Computed values

| Compound | Symmetry | Functional | Result |
|---|---|---|---|
| TiCrIn$_2$F$_8$ | P$\bar{1}$ | r2SCAN+U+rVV10 | T$_N$ 19 K; T$_{MF}$ 43 K; Weiss constant θ 6.1 K; spin-wave bandwidth 26 meV; highest magnon speed 2.8 km/s; lowest magnon velocity 0.26 km/s |
| AlCaSr$_2$O | P4/mmm | r2SCAN+rVV10 | elastic stiffness constant C$_{11}$ 73.9 GPa; elastic stiffness constant C$_{12}$ 23.8 GPa; elastic stiffness constant C$_{13}$ 34.5 GPa; elastic stiffness constant C$_{33}$ 92.4 GPa; elastic stiffness constant C$_{44}$ 40.2 GPa; elastic stiffness constant C$_{66}$ 31.9 GPa |
| LaAc(BO3)2 | C2/c | r2SCAN with spin–orbit coupling | SOC-induced valence-band spin splitting 0.00 meV; k-linear spin-splitting coefficient of the valence band 0.00 eV Å; spin-splitting energy ΔE (CB) 0.00 meV; spin-splitting parameter α of the conduction band 0.00 eV Å |
| Rh$_7$Fe | Fm$\bar{3}$m | r²SCAN | largest sphere-integrated spin magnetisation 3.47 Bohr magnetons |
| Zn$_3$Tl$_2$Cl$_8$ | C2/m | r2SCAN+rVV10 | average volume per atom 28 Å³ per atom |
| Hf2CuAuGa2 | P3m1 | r²SCAN | mean Hf Bader volume 14.6 Å³; mean Cu Bader volume 15.7 Å³; mean Au Bader volume 23.9 Å³; mean Ga Bader volume 17.1 Å³ |
| Ni$_9$Nb$_2$Y | R$\bar{3}$m | r²SCAN | Drude plasma energy ħΩ_p 2.69 eV; v$_F$,rms 1.93 ×10⁵ m/s; figure of merit ρ$_{0λ}$ 14.7 ×10⁻¹⁶ Ω m²; current spin polarization 2 % |
| Sc$_4$GeC$_2$As | P$\bar{6}$m2 | r²SCAN | mean Sc Bader volume 10.3 Å³; mean Ge Bader volume 28.9 Å³; mean C Bader volume 17.6 Å³; mean As Bader volume 26.5 Å³ |
| cubic HgCsCl$_3$ | - | r2SCAN+rVV10 | N(E$_F$) 0.037 per eV per atom |
| Ga$_{12}$InZn$_6$ | R$\bar{3}$m | r²SCAN | N(E$_F$) 0.37 per eV per atom |
| CoNSe | C2/m | r2SCAN+rVV10 | Drude plasma energy ħΩ_p 1.10 eV; v$_F$,rms 1.38 ×10⁵ m/s; figure of merit ρ$_{0λ}$ 62.1 ×10⁻¹⁶ Ω m²; ħω_p,min 0.10 eV; largest intraband plasma frequency 1.70 eV; product of resistivity and electron mean free path along the most favourable axis 28.3 ×10⁻¹⁶ Ω m² |
| FeCrCaC$_2$ | I$\bar{4}$m2 | r²SCAN | Ca 3d PDOS at E$_F$ (states/eV/Ca atom) 0.19; Cr 3d PDOS at E$_F$ (states/eV/Cr atom) 0.66; Fe 3d PDOS at E$_F$ (states/eV/Fe atom) 0.76; C 2p PDOS at E$_F$ (states/eV/C atom) 0.13 |
| Bi2PdO5 | Pnma | r²SCAN | average volume per atom 15 Å³ per atom |
| Pd$_5$CoTe | P4/mmm | r²SCAN | ΔE$_f$ -0.1 eV/atom |
| Sn$_4$IrRh$_3$La$_2$ | P$\bar{4}$m2 | r²SCAN | principal EFG component V$_{zz}$ at the La site 4.05 ×10²¹ V/m²; EFG asymmetry (La) 0.28; magnitude of the La quadrupole coupling constant 20.2 MHz; highest NQR transition frequency for La 4.29 MHz |
| Pt2PdSn | I-4m2 | HSE06 | theoretical band-gap energy 0.0 eV |
| Sr2Cu4Sn3Ge | P-4m2 | r²SCAN | reflectance trough wavelength 490 nm; reflectance at the dip minimum 30 % |
| β-Mg$_{24}$Y$_5$ | - | r²SCAN | Y 4d PDOS at E$_F$ (states/eV/Y atom) 1.73 |
| CaV$_4$O$_{20}$P$_4$ | P$\bar{1}$ | r2SCAN+U | first-neighbor distance r(P–O) 1.52 Å; first-neighbor distance r(V–O) 1.66 Å; first-neighbor distance r(Ca–O) 2.20 Å |
| YRb$_2$Te$_3$O$_{12}$ | R$\bar{3}$m | r²SCAN | theoretical band gap with SOC 0.00 eV |
| Au$_3$Sr$_4$Ge | Pmm2 | r²SCAN | absorptive part of the interband relative permittivity at 0.5 eV 36; absorptive part of the interband relative permittivity at 0.75 eV 34; absorptive part of the interband relative permittivity at 1 eV 26; absorptive part of the interband relative permittivity at 1.25 eV 18; absorptive part of the interband relative permittivity at 1.5 eV 14; absorptive part of the interband relative permittivity at 2 eV 9.9 |
| Zr$_4$CSb$_2$P | P$\bar{3}$m1 | r²SCAN | G 55.7 GPa; elastic modulus (E) 146 GPa; Poisson ratio (ν) 0.31; density 6.88 g/cm^3; bulk modulus (K) 130 GPa; universal anisotropy 2.4 |
| Fe$_2$Li$_3$HP$_4$O$_{14}$ | P$\bar{1}$ | r2SCAN+U | energy above hull (E$_{hull}$) 37 meV/atom; density 2.93 g/cm^3 |
| Mg2RhSi3 | P63/mmc | r²SCAN | free-carrier plasma energy without interband screening 2.49 eV; minimum unscreened plasma energy over polarizations 1.86 eV; energy of the lowest-lying plasmon 16.90 eV; total solar absorptance of an opaque surface 43 %; visible light transmission (VLT) through a 10 nm film 12 %; hyperbolic spectral bandwidth Δ(ħω) 0.00 eV |
| MoCs$_2$I$_5$Br | I4mm | r2SCAN+U+rVV10 | mean Cs Bader volume 38.6 Å³; mean Mo Bader volume 16.3 Å³; mean I Bader volume 45.5 Å³; mean Br Bader volume 40.0 Å³ |
| NbZnSr$_2$O$_6$ | P2$_1$/c | r²SCAN | theoretical band gap in the semiconducting spin channel 4.23 eV |
| Zn$_6$CaGe$_2$ | P4/mmm | r²SCAN | Ca 3d PDOS at E$_F$ (states/eV/Ca atom) 0.22; Zn 3d PDOS at E$_F$ (states/eV/Zn atom) 0.007; Ge 4s PDOS at E$_F$ (states/eV/Ge atom) 0.041; Ge 4p PDOS at E$_F$ (states/eV/Ge atom) 0.26 |
| Sn$_4$P$_3$O$_{12}$ | P6$_3$ | r²SCAN | principal EFG component V$_{zz}$ at the P site 1.62 ×10²¹ V/m²; EFG asymmetry (P) 0.91 |
| RuLa$_4$Cl$_5$ | C2/m | r2SCAN+rVV10 | absorptive part of the interband relative permittivity at 3 eV 8.4; absorptive part of the interband relative permittivity at 5 eV 4.2 |
| CuNiPtO4 | Imma | r2SCAN+U | principal EFG component V$_{zz}$ at the Cu site -20.5 ×10²¹ V/m²; EFG asymmetry (Cu) 0.02; magnitude of the Cu quadrupole coupling constant 109 MHz; highest NQR transition frequency for Cu 54.5 MHz; principal EFG component V$_{zz}$ at the Ni site 1.64 ×10²¹ V/m²; EFG asymmetry (Ni) 0.02 |
| Fe$_2$La$_3$P$_2$N$_3$ | I4/mmm | r²SCAN | ΔE$_f$ -1.3 eV/atom |
| Ag$_2$GeTe$_2$Se | Cmc2$_1$ | r2SCAN+rVV10 | hole effective mass along a 0.54 m_0; effective hole mass along the crystallographic c axis 0.94 m_0; hole effective mass along b 1.3 m_0 |